HSE06 predicts that near-interface oxygen vacancy in a-HfO$_2$/a-In$_3$GaZn$_2$O$_8$ (5.5 Å from interface 2 in a-In$_3$GaZn$_2$O$_8$, coordinated by 1 Ga, 1 In and 1 Zn) (remark: one site in one model; one charge is only metastable; the glass itself may hold the carrier; a nearby site is lower; a lower state of another sort isn't counted; not converged with the cell's size; a lower structure may be missing; this method missed its lab check) has a (+2/+1) charge transition level above the VBM of amorphous In$_3$GaZn$_2$O$_8$ of 2.80 eV, an E$_C$ − E$_t$ (+2/+1, a-In$_3$GaZn$_2$O$_8$) of -0.54 eV, a (+2/+1) charge transition level above the VBM of amorphous HfO$_2$ of 2.99 eV, an E$_C$ − E$_t$ (+2/+1, a-HfO$_2$) of 2.57 eV, a (+2/0) charge transition level above the VBM of amorphous In$_3$GaZn$_2$O$_8$ of 2.52 eV and an E$_C$ − E$_t$ (+2/0, a-In$_3$GaZn$_2$O$_8$) of -0.25 eV. HISS predicts that near-interface indium vacancy in a-Al$_2$O$_3$/a-In$_3$GaZn$_2$O$_8$ (2.3 Å from interface 1 on the amorphous In$_3$GaZn$_2$O$_8$ side) (remark: one site in one model; includes a wider rearrangement of the stack; the same calculation in HSE06 missed its lab check) has a (0/-1) charge transition level above the VBM of amorphous In$_3$GaZn$_2$O$_8$ of 2.09 eV.